Calculated properties

Compound	Symmetry	Theory	Remark	Enthalpy of mixing ΔH_mix from the Fm-3m end members PdAl2 and PdIn2 [meV atom⁻¹]
ordered PdAl0.75In1.25	P-43m	HSE	doubtful: it includes the strain energy of another functional's geometry	57.54